attack of HF2⁻(aq) that breaks the Hf–O bond of HfF3-OSi(OH)3 (a cluster representing hafnium silicate), 3 further explicit waters, etchant at 1 mol/L, a path on which the metal first binds the new group / ωB97M-V/SMD//B3LYP-D4 (remark: this method missed its lab check; includes the metal's uptake of water; the metal may hold too few waters; forms with a further bridge, which can be much lower, were left out) / electronic energy of the third intermediate relative to the separated reactants (with the bond whole and a new group other than water on the metal) -214.2 kJ/mol / electronic energy of the fourth transition state relative to the separated reactants (Hf-O breaks) -193.2 kJ/mol
Ge–Ge bond scission by OH⁻ in water for the germanium model cluster Ge(OH)2F–GeH3, 3 further explicit waters, etchant at 1 mol/L, associative path / ωB97M-V/SMD//B3LYP-D4 (remark: this method missed its lab check) / electronic energy of the third intermediate relative to the separated reactants (with the bond broken and a new group on the center) -16.8 kJ/mol / electronic energy of the fourth transition state relative to the separated reactants (H transfer) -4.9 kJ/mol / electronic energy of the product complex relative to the separated reactants -103.3 kJ/mol